## clean (111) surface of copper, reaction Hf(OiPr)4 → C12H27HfO4* + H* (by C-H scission; Hf(OiPr)4 = tetraisopropoxohafnium) at a full inhibitor layer of aniline (bound by aniline → C6H6N* + ½ H2; 5.4 per nm²), less one molecule per cell,, 1.48 nm² periodic slab model
r2SCAN+rVV10 results
reacting C-H distance at the transition state: 1.88 Å
reacting H-Cu distance at the transition state: 1.62 Å
reacting C-Cu distance at the transition state: 2.14 Å

## clean (110) surface of tungsten, reaction Hf(NMe2)4 → C8H23HfN4* + H* (by C-H scission; Hf(NMe2)4 = tetrakis(dimethylamido)hafnium) at a full inhibitor layer of trichloro(propyl)silane (bound by Si(nPr)Cl3 → SiC3H7* + 3 Cl*; 1.3 per nm²), less one molecule per cell,, 1.48 nm² periodic slab model
r2SCAN+rVV10 results
remark: the inhibitors move aside, over an unknown barrier
reacting C-H distance at the transition state: 1.48 Å
reacting H-W distance at the transition state: 1.81 Å
reacting C-W distance at the transition state: 2.44 Å